Relaxed structures from a DFT study of the etch step (*Ge)(*GeH)2Ge• + BCl3(g) → (*Ge)(*GeH)2GeCl + BCl2(g) (the dangling bond taking Cl from BCl3) on Ge(110), with one H on each top Ge atom

They can include metastable forms, forms that only their symmetry keeps from distorting, and reference structures, such as a clean host or a free molecule. Many lattices were held, and may come from another functional. Learned potentials proposed many of the starting structures, and made any amorphous part.

A slab (1 B, 3 Cl, 60 Ge and 23 H atoms, net moment 1 μB), relaxed in r2SCAN+rVV10 with the first 24 atoms held:
87
Lattice="11.9997 0 0 0 11.3135 0 0 0 27.5" pbc="T T F"
H 2 0.518 6
H 6 0.518 6
H 10 0.518 6
H 0 3.724 6
H 4 3.724 6
H 8 3.724 6
H 2 6.175 6
H 6 6.175 6
H 10 6.175 6
H 0 9.381 6
H 4 9.381 6
H 8 9.381 6
Ge 2 1.414 7.253
Ge 6 1.414 7.253
Ge 10 1.414 7.253
Ge 0 2.828 7.253
Ge 4 2.828 7.253
Ge 8 2.828 7.253
Ge 2 7.071 7.253
Ge 6 7.071 7.253
Ge 10 7.071 7.253
Ge 0 8.485 7.253
Ge 4 8.485 7.253
Ge 8 8.485 7.253
Ge 2.004 0.003 9.239
Ge 6.001 0.002 9.238
Ge 9.998 0.003 9.239
Ge 0.001 4.245 9.236
Ge 4.001 4.242 9.239
Ge 7.999 4.242 9.239
Ge 2.002 5.658 9.238
Ge 6 5.657 9.238
Ge 9.999 5.657 9.238
Ge 0.001 9.907 9.233
Ge 4.003 9.9 9.236
Ge 7.999 9.901 9.235
Ge 2.003 1.413 11.237
Ge 6.001 1.415 11.239
Ge 9.998 1.414 11.237
Ge 0.001 2.83 11.232
Ge 4.004 2.831 11.241
Ge 7.997 2.831 11.241
Ge 2 7.074 11.231
Ge 6.001 7.066 11.237
Ge 10.002 7.074 11.23
Ge 0.001 8.494 11.228
Ge 4.003 8.489 11.235
Ge 7.999 8.489 11.232
Ge 2.004 0 13.235
Ge 0.001 4.244 13.23
Ge 3.999 4.241 13.236
Ge 8.003 4.24 13.237
Ge 6.001 5.649 13.236
Ge 1.998 5.661 13.228
Ge 10.003 5.66 13.226
Ge 0.002 9.9 13.229
Ge 4.006 9.9 13.234
Ge 7.996 9.9 13.229
Ge 9.999 11.312 13.232
Ge 6.001 0.01 13.26
Ge 2 1.425 15.212
Ge 10.003 1.423 15.211
Ge 0.003 2.81 15.202
Ge 4.005 2.803 15.232
Ge 8.001 2.805 15.229
Ge 2.001 7.087 15.207
Ge 6.001 7.083 15.207
Ge 10.001 7.084 15.203
Ge 0 8.472 15.207
Ge 4.003 8.472 15.211
Ge 8.001 8.469 15.203
Ge 6.003 1.417 15.255
H 1.978 0.512 16.463
H 10.019 0.514 16.465
H 0.003 3.723 16.453
H 3.966 3.727 16.474
H 8.042 3.729 16.471
H 1.993 6.176 16.459
H 6.005 6.175 16.462
H 10.004 6.174 16.457
H 4.007 9.381 16.466
H 8.005 9.377 16.457
H 11.998 9.382 16.46
Cl 4.261 0.344 18.626
B 5.869 1.012 18.675
Cl 7.254 11.27 18.684
Cl 6.09 2.731 18.835

A slab (1 B, 3 Cl, 60 Ge and 23 H atoms, net moment 1 μB), relaxed in r2SCAN+rVV10 with the first 24 atoms held:
87
Lattice="11.9997 0 0 0 11.3135 0 0 0 27.5" pbc="T T F"
H 2 0.518 6
H 6 0.518 6
H 10 0.518 6
H 0 3.724 6
H 4 3.724 6
H 8 3.724 6
H 2 6.175 6
H 6 6.175 6
H 10 6.175 6
H 0 9.381 6
H 4 9.381 6
H 8 9.381 6
Ge 2 1.414 7.253
Ge 6 1.414 7.253
Ge 10 1.414 7.253
Ge 0 2.828 7.253
Ge 4 2.828 7.253
Ge 8 2.828 7.253
Ge 2 7.071 7.253
Ge 6 7.071 7.253
Ge 10 7.071 7.253
Ge 0 8.485 7.253
Ge 4 8.485 7.253
Ge 8 8.485 7.253
Ge 2 0 9.239
Ge 9.998 0 9.238
Ge 0.001 4.244 9.236
Ge 4.001 4.245 9.236
Ge 8.001 4.244 9.238
Ge 2 5.658 9.239
Ge 6.002 5.657 9.24
Ge 10.001 5.658 9.24
Ge -0.001 9.9 9.237
Ge 4 9.9 9.236
Ge 7.998 9.899 9.237
Ge 6 11.312 9.237
Ge 1.999 1.41 11.237
Ge 6 1.412 11.235
Ge 9.998 1.408 11.236
Ge 4.001 2.828 11.233
Ge 7.998 2.828 11.238
Ge 11.998 2.828 11.23
Ge 2.001 7.068 11.237
Ge 6.001 7.063 11.241
Ge 9.998 7.069 11.238
Ge 0 8.487 11.235
Ge 4.002 8.485 11.231
Ge 7.998 8.486 11.235
Ge 4.002 4.234 13.232
Ge 7.999 4.232 13.243
Ge 11.998 4.239 13.229
Ge 6.001 5.65 13.246
Ge 1.997 5.652 13.235
Ge 10 5.658 13.241
Ge 0.001 9.895 13.235
Ge 4.002 9.893 13.231
Ge 7.996 9.895 13.236
Ge 2.003 11.311 13.235
Ge 9.999 11.309 13.233
Ge 5.999 0.004 13.253
Ge 2.003 1.424 15.215
Ge 10.011 1.421 15.212
Ge 0.005 2.813 15.206
Ge 4.009 2.801 15.222
Ge 7.997 2.791 15.237
Ge 1.994 7.074 15.214
Ge 5.997 7.083 15.225
Ge 9.995 7.085 15.222
Ge 3.991 8.463 15.207
Ge 7.995 8.475 15.221
Ge 11.998 8.467 15.214
Ge 5.999 1.404 15.252
H 1.992 0.516 16.47
H 10.048 0.498 16.454
H 0.002 3.72 16.463
H 3.985 3.732 16.46
H 8.011 3.707 16.487
H 1.994 6.169 16.472
H 5.997 6.175 16.481
H 10 6.177 16.477
H 0.006 9.373 16.471
H 3.976 9.377 16.457
H 7.992 9.39 16.472
Cl 8.048 0.726 18.716
Cl 5.371 10.656 18.744
B 6.31 0.808 18.779
Cl 5.518 2.349 18.955

A slab (1 B, 3 Cl, 60 Ge and 23 H atoms, net moment 1 μB), relaxed in r2SCAN+rVV10 with the first 24 atoms held:
87
Lattice="11.9997 0 0 0 11.3135 0 0 0 27.5" pbc="T T F"
H 2 0.518 6
H 6 0.518 6
H 10 0.518 6
H 0 3.724 6
H 4 3.724 6
H 8 3.724 6
H 2 6.175 6
H 6 6.175 6
H 10 6.175 6
H 0 9.381 6
H 4 9.381 6
H 8 9.381 6
Ge 2 1.414 7.253
Ge 6 1.414 7.253
Ge 10 1.414 7.253
Ge 0 2.828 7.253
Ge 4 2.828 7.253
Ge 8 2.828 7.253
Ge 2 7.071 7.253
Ge 6 7.071 7.253
Ge 10 7.071 7.253
Ge 0 8.485 7.253
Ge 4 8.485 7.253
Ge 8 8.485 7.253
Ge 0 4.244 9.236
Ge 4 4.245 9.234
Ge 7.998 4.245 9.235
Ge 2 5.659 9.238
Ge 5.999 5.659 9.239
Ge 9.999 5.658 9.238
Ge 0 9.902 9.235
Ge 3.999 9.897 9.241
Ge 8.001 9.898 9.24
Ge 2.002 11.312 9.237
Ge 6 11.308 9.235
Ge 9.998 11.312 9.235
Ge 1.998 1.405 11.236
Ge 5.998 1.409 11.229
Ge 9.997 1.405 11.233
Ge 3.997 2.825 11.226
Ge 7.998 2.826 11.226
Ge 11.997 2.821 11.227
Ge 1.996 7.073 11.233
Ge 6 7.071 11.237
Ge 10 7.071 11.234
Ge 4 8.488 11.242
Ge 7.999 8.489 11.241
Ge 11.997 8.491 11.23
Ge 7.998 4.244 13.217
Ge 11.996 4.227 13.226
Ge 3.995 4.25 13.211
Ge 1.987 5.653 13.222
Ge 5.998 5.664 13.237
Ge 10.003 5.651 13.224
Ge 11.994 9.889 13.24
Ge 1.995 11.307 13.237
Ge 5.996 11.295 13.226
Ge 9.997 11.312 13.235
Ge 3.99 9.885 13.256
Ge 8.005 9.887 13.256
Ge 5.991 1.505 15.141
Ge 1.99 1.417 15.218
Ge 10 1.419 15.219
Ge 3.958 2.844 15.205
Ge 8.027 2.841 15.218
Ge 11.995 2.811 15.214
Ge 1.993 7.061 15.208
Ge 5.998 7.08 15.227
Ge 9.998 7.06 15.21
Ge 3.986 8.45 15.233
Ge 11.995 8.45 15.213
Ge 8.008 8.454 15.235
H 2.005 0.522 16.48
H 9.995 0.507 16.467
H 8.001 3.75 16.467
H 11.995 3.719 16.468
H 3.97 3.751 16.455
H 1.981 6.145 16.457
H 10.008 6.145 16.459
H 5.999 6.154 16.47
H 3.946 9.338 16.494
H 8.047 9.346 16.495
H 11.996 9.352 16.472
Cl 5.967 0.209 16.948
Cl 5.897 3.285 18.859
Cl 8.522 1.719 19.022
B 6.804 1.846 19.19

A slab (1 B, 3 Cl, 60 Ge and 23 H atoms, net moment 1 μB), relaxed in r2SCAN+rVV10 with the first 24 atoms held:
87
Lattice="11.9997 0 0 0 11.3135 0 0 0 27.5" pbc="T T F"
H 2 0.518 6
H 6 0.518 6
H 10 0.518 6
H 0 3.724 6
H 4 3.724 6
H 8 3.724 6
H 2 6.175 6
H 6 6.175 6
H 10 6.175 6
H 0 9.381 6
H 4 9.381 6
H 8 9.381 6
Ge 2 1.414 7.253
Ge 6 1.414 7.253
Ge 10 1.414 7.253
Ge 0 2.828 7.253
Ge 4 2.828 7.253
Ge 8 2.828 7.253
Ge 2 7.071 7.253
Ge 6 7.071 7.253
Ge 10 7.071 7.253
Ge 0 8.485 7.253
Ge 4 8.485 7.253
Ge 8 8.485 7.253
Ge 0.001 4.245 9.236
Ge 4.001 4.245 9.234
Ge 7.999 4.245 9.234
Ge 2.001 5.659 9.238
Ge 6 5.659 9.239
Ge 10 5.658 9.238
Ge 0.001 9.903 9.234
Ge 4 9.897 9.241
Ge 8.002 9.898 9.24
Ge 2.002 11.312 9.238
Ge 6 11.308 9.234
Ge 9.999 11.312 9.235
Ge 2 1.406 11.236
Ge 6 1.409 11.228
Ge 9.998 1.405 11.232
Ge -0.001 2.821 11.227
Ge 3.999 2.826 11.225
Ge 8 2.825 11.226
Ge 1.998 7.073 11.232
Ge 6.002 7.071 11.237
Ge 10.002 7.071 11.233
Ge 0 8.492 11.23
Ge 4.002 8.488 11.243
Ge 8.001 8.49 11.242
Ge -0.001 4.227 13.226
Ge 8.001 4.245 13.216
Ge 3.998 4.251 13.21
Ge 1.99 5.652 13.221
Ge 6.002 5.664 13.238
Ge 10.007 5.651 13.223
Ge 11.998 9.89 13.239
Ge 1.999 11.307 13.237
Ge 6 11.297 13.226
Ge 10 11.312 13.234
Ge 3.994 9.886 13.256
Ge 8.007 9.887 13.256
Ge 5.997 1.507 15.141
Ge 1.996 1.418 15.218
Ge 10.006 1.417 15.218
Ge 0.001 2.81 15.214
Ge 3.963 2.845 15.204
Ge 8.035 2.841 15.215
Ge 1.997 7.061 15.205
Ge 6.002 7.081 15.228
Ge 10.003 7.061 15.208
Ge 0 8.45 15.211
Ge 3.99 8.451 15.233
Ge 8.012 8.455 15.235
H 2.013 0.524 16.48
H 10.002 0.504 16.465
H 0 3.719 16.467
H 3.974 3.753 16.454
H 8.014 3.754 16.461
H 1.985 6.146 16.455
H 10.013 6.146 16.458
H 6.002 6.155 16.47
H 3.95 9.34 16.494
H 8.052 9.346 16.494
H 0.001 9.352 16.47
Cl 5.974 0.214 16.949
Cl 5.943 3.333 18.819
Cl 8.547 1.739 19.012
B 6.831 1.892 19.182

A slab (1 B, 3 Cl, 60 Ge and 23 H atoms, net moment 1 μB), relaxed in r2SCAN+rVV10 with the first 24 atoms held:
87
Lattice="11.9997 0 0 0 11.3135 0 0 0 27.5" pbc="T T F"
H 2 0.518 6
H 6 0.518 6
H 10 0.518 6
H 0 3.724 6
H 4 3.724 6
H 8 3.724 6
H 2 6.175 6
H 6 6.175 6
H 10 6.175 6
H 0 9.381 6
H 4 9.381 6
H 8 9.381 6
Ge 2 1.414 7.253
Ge 6 1.414 7.253
Ge 10 1.414 7.253
Ge 0 2.828 7.253
Ge 4 2.828 7.253
Ge 8 2.828 7.253
Ge 2 7.071 7.253
Ge 6 7.071 7.253
Ge 10 7.071 7.253
Ge 0 8.485 7.253
Ge 4 8.485 7.253
Ge 8 8.485 7.253
Ge 2.003 0.003 9.24
Ge 6.002 0.001 9.237
Ge 9.998 0.003 9.239
Ge 0 4.245 9.235
Ge 4.001 4.243 9.239
Ge 7.999 4.242 9.24
Ge 2 5.657 9.238
Ge 6 5.657 9.242
Ge 9.999 5.657 9.239
Ge 0.001 9.905 9.235
Ge 4.003 9.901 9.235
Ge 8 9.9 9.236
Ge 2.002 1.416 11.237
Ge 6.003 1.414 11.238
Ge 10 1.413 11.237
Ge 0 2.832 11.231
Ge 4.006 2.831 11.242
Ge 7.999 2.832 11.246
Ge 2 7.073 11.231
Ge 6.001 7.064 11.243
Ge 10 7.071 11.234
Ge 0 8.492 11.231
Ge 4.003 8.487 11.23
Ge 7.998 8.488 11.234
Ge 2.003 0.002 13.234
Ge 9.999 0 13.233
Ge 0.001 4.243 13.229
Ge 4.003 4.242 13.239
Ge 8.003 4.238 13.248
Ge 1.998 5.659 13.228
Ge 10.004 5.663 13.236
Ge 0.001 9.9 13.231
Ge 4.003 9.9 13.223
Ge 7.998 9.899 13.233
Ge 6.001 0.005 13.257
Ge 6.004 5.655 13.254
Ge 2.005 1.429 15.213
Ge 10.007 1.427 15.21
Ge 0.005 2.814 15.206
Ge 4.011 2.805 15.226
Ge 7.996 2.796 15.238
Ge 1.999 7.083 15.206
Ge 6 7.1 15.227
Ge 10.003 7.09 15.215
Ge 0.004 8.474 15.21
Ge 3.991 8.476 15.2
Ge 8.006 8.481 15.217
Ge 6 1.405 15.255
H 3.961 9.397 16.443
H 1.99 0.521 16.468
H 10.041 0.507 16.455
H 0.002 3.72 16.463
H 3.984 3.729 16.469
H 8.021 3.717 16.483
H 2 6.179 16.464
H 5.995 6.198 16.487
H 10.007 6.183 16.471
H 0.01 9.381 16.466
H 8.016 9.401 16.463
Cl 7.891 0.927 18.722
Cl 5.736 10.138 18.682
B 6.204 0.498 18.76
Cl 4.993 1.734 18.961

A slab (1 B, 3 Cl, 60 Ge and 23 H atoms, net moment 1 μB), relaxed in r2SCAN+rVV10 with the first 24 atoms held:
87
Lattice="11.9997 0 0 0 11.3135 0 0 0 27.5" pbc="T T F"
H 2 0.518 6
H 6 0.518 6
H 10 0.518 6
H 0 3.724 6
H 4 3.724 6
H 8 3.724 6
H 2 6.175 6
H 6 6.175 6
H 10 6.175 6
H 0 9.381 6
H 4 9.381 6
H 8 9.381 6
Ge 2 1.414 7.253
Ge 6 1.414 7.253
Ge 10 1.414 7.253
Ge 0 2.828 7.253
Ge 4 2.828 7.253
Ge 8 2.828 7.253
Ge 2 7.071 7.253
Ge 6 7.071 7.253
Ge 10 7.071 7.253
Ge 0 8.485 7.253
Ge 4 8.485 7.253
Ge 8 8.485 7.253
Ge 2 0.004 9.239
Ge 6.001 0 9.239
Ge 10.001 0.003 9.239
Ge 3.998 4.245 9.237
Ge 7.999 4.245 9.235
Ge 11.998 4.245 9.236
Ge 1.997 5.657 9.239
Ge 5.999 5.656 9.24
Ge 9.999 5.658 9.239
Ge 0.001 9.901 9.238
Ge 4 9.903 9.23
Ge 8.001 9.901 9.236
Ge 1.997 1.417 11.236
Ge 6.001 1.422 11.235
Ge 10.002 1.414 11.238
Ge -0.001 2.838 11.235
Ge 3.997 2.835 11.24
Ge 8.002 2.834 11.237
Ge 2.001 7.066 11.239
Ge 6.001 7.066 11.237
Ge 9.999 7.067 11.238
Ge 0.001 8.486 11.236
Ge 4 8.483 11.217
Ge 8.001 8.486 11.231
Ge 2.001 0.001 13.23
Ge 6.002 0.002 13.245
Ge 10.001 -0.001 13.235
Ge 0.001 4.243 13.242
Ge 4.001 4.241 13.246
Ge 7.998 4.242 13.239
Ge 6 5.66 13.247
Ge 10.003 5.662 13.246
Ge 0.001 9.897 13.236
Ge 4.002 9.902 13.201
Ge 8 9.897 13.229
Ge 1.999 5.665 13.251
Ge 1.999 1.417 15.216
Ge 6 1.393 15.249
Ge 10.001 1.424 15.216
Ge 0.002 2.809 15.215
Ge 4.009 2.79 15.231
Ge 7.989 2.794 15.223
Ge 2.001 7.099 15.23
Ge 6.002 7.096 15.223
Ge 10 7.09 15.225
Ge 4.003 8.482 15.176
Ge 8.003 8.482 15.216
Ge 11.998 8.481 15.225
H 4.013 9.457 16.381
H 1.982 0.501 16.465
H 10.01 0.517 16.472
H 0.005 3.71 16.475
H 3.998 3.704 16.483
H 7.998 3.711 16.473
H 2.02 6.197 16.489
H 5.985 6.192 16.48
H 10 6.185 16.482
H 8.001 9.405 16.461
H 11.997 9.392 16.478
Cl 4.198 11.283 18.798
Cl 5.641 8.64 18.915
B 4.153 9.544 18.881
Cl 2.626 8.715 19.005

A slab (1 B, 3 Cl, 60 Ge and 23 H atoms, net moment 1 μB), relaxed in r2SCAN+rVV10 with the first 24 atoms held:
87
Lattice="11.9997 0 0 0 11.3135 0 0 0 27.5" pbc="T T F"
H 2 0.518 6
H 6 0.518 6
H 10 0.518 6
H 0 3.724 6
H 4 3.724 6
H 8 3.724 6
H 2 6.175 6
H 6 6.175 6
H 10 6.175 6
H 0 9.381 6
H 4 9.381 6
H 8 9.381 6
Ge 2 1.414 7.253
Ge 6 1.414 7.253
Ge 10 1.414 7.253
Ge 0 2.828 7.253
Ge 4 2.828 7.253
Ge 8 2.828 7.253
Ge 2 7.071 7.253
Ge 6 7.071 7.253
Ge 10 7.071 7.253
Ge 0 8.485 7.253
Ge 4 8.485 7.253
Ge 8 8.485 7.253
Ge 2.001 0.001 9.238
Ge 5.999 0 9.237
Ge 9.998 0.002 9.239
Ge 3.998 4.244 9.238
Ge 7.997 4.244 9.238
Ge 11.998 4.244 9.236
Ge 1.998 5.658 9.24
Ge 5.998 5.657 9.24
Ge 9.998 5.657 9.237
Ge -0.001 9.903 9.236
Ge 4 9.901 9.234
Ge 7.998 9.901 9.235
Ge 2.001 1.411 11.237
Ge 6 1.411 11.239
Ge 9.999 1.411 11.239
Ge 0.001 2.828 11.231
Ge 4.002 2.829 11.239
Ge 7.997 2.83 11.238
Ge 1.999 7.071 11.236
Ge 5.999 7.068 11.237
Ge 9.999 7.07 11.231
Ge -0.001 8.491 11.234
Ge 4 8.488 11.23
Ge 7.999 8.487 11.23
Ge 2.001 -0.001 13.235
Ge 0 4.237 13.23
Ge 4 4.24 13.237
Ge 7.996 4.242 13.236
Ge 1.995 5.659 13.237
Ge 5.997 5.659 13.244
Ge 10.003 5.655 13.226
Ge -0.001 9.898 13.236
Ge 4.002 9.898 13.227
Ge 7.998 9.891 13.234
Ge 9.996 11.31 13.239
Ge 6.002 0.002 13.257
Ge 2.002 1.427 15.214
Ge 9.997 1.427 15.216
Ge -0.001 2.811 15.209
Ge 4.013 2.798 15.222
Ge 7.989 2.804 15.222
Ge 1.998 7.085 15.217
Ge 5.99 7.086 15.227
Ge 10.009 7.071 15.208
Ge 3.993 8.478 15.208
Ge 8.005 8.452 15.207
Ge 11.998 8.471 15.215
Ge 6.002 1.4 15.256
H 10.027 6.148 16.449
H 3.976 9.405 16.448
H 8.022 9.382 16.449
H 1.989 0.52 16.469
H 10.004 0.524 16.475
H 0 3.718 16.465
H 3.999 3.715 16.471
H 8.003 3.724 16.47
H 2.001 6.18 16.474
H 5.981 6.173 16.476
H 11.987 9.374 16.474
Cl 8.146 6.841 18.831
Cl 5.919 8.866 18.816
B 7.599 8.479 19.048
Cl 8.725 9.717 19.519

A slab (1 B, 3 Cl, 60 Ge and 23 H atoms, net moment 1 μB), relaxed in r2SCAN+rVV10 with the first 24 atoms held:
87
Lattice="11.9997 0 0 0 11.3135 0 0 0 27.5" pbc="T T F"
H 2 0.518 6
H 6 0.518 6
H 10 0.518 6
H 0 3.724 6
H 4 3.724 6
H 8 3.724 6
H 2 6.175 6
H 6 6.175 6
H 10 6.175 6
H 0 9.381 6
H 4 9.381 6
H 8 9.381 6
Ge 2 1.414 7.253
Ge 6 1.414 7.253
Ge 10 1.414 7.253
Ge 0 2.828 7.253
Ge 4 2.828 7.253
Ge 8 2.828 7.253
Ge 2 7.071 7.253
Ge 6 7.071 7.253
Ge 10 7.071 7.253
Ge 0 8.485 7.253
Ge 4 8.485 7.253
Ge 8 8.485 7.253
Ge 2.001 0.002 9.238
Ge 6.002 0 9.237
Ge 10 0.003 9.24
Ge 0 4.245 9.237
Ge 4 4.246 9.233
Ge 8.001 4.243 9.239
Ge 1.999 5.659 9.239
Ge 6.001 5.658 9.24
Ge 10 5.658 9.24
Ge 0 9.903 9.235
Ge 4.002 9.902 9.236
Ge 8.001 9.902 9.235
Ge 1.999 1.411 11.236
Ge 6 1.414 11.236
Ge 10 1.412 11.241
Ge 0 2.832 11.235
Ge 4 2.828 11.227
Ge 8 2.83 11.241
Ge 1.999 7.073 11.234
Ge 6.001 7.071 11.236
Ge 9.999 7.072 11.235
Ge -0.001 8.492 11.233
Ge 4 8.49 11.234
Ge 8 8.491 11.234
Ge 2.002 0.003 13.237
Ge 9.999 0 13.241
Ge 0.001 4.243 13.237
Ge 4 4.243 13.215
Ge 8 4.241 13.239
Ge 1.998 5.663 13.235
Ge 6 5.655 13.236
Ge 10.003 5.662 13.237
Ge 0.002 9.899 13.236
Ge 4.002 9.899 13.235
Ge 7.997 9.899 13.236
Ge 6 0.006 13.256
Ge 1.999 1.432 15.216
Ge 10.001 1.432 15.218
Ge 0.001 2.82 15.218
Ge 4.009 2.807 15.202
Ge 7.989 2.804 15.229
Ge 2.005 7.084 15.219
Ge 5.999 7.081 15.217
Ge 10.003 7.088 15.218
Ge 0.005 8.473 15.216
Ge 4.003 8.474 15.216
Ge 7.999 8.47 15.215
Ge 5.999 1.406 15.255
H 3.988 3.754 16.427
H 1.992 0.522 16.469
H 10.014 0.523 16.472
H 0.005 3.725 16.476
H 8.009 3.725 16.476
H 2.007 6.173 16.473
H 5.995 6.17 16.472
H 10.004 6.178 16.473
H 0.006 9.38 16.472
H 4.005 9.386 16.468
H 7.992 9.383 16.467
Cl 4.317 0.415 18.718
B 4.194 2.133 18.964
Cl 5.637 3.101 19.042
Cl 2.629 2.873 19.136
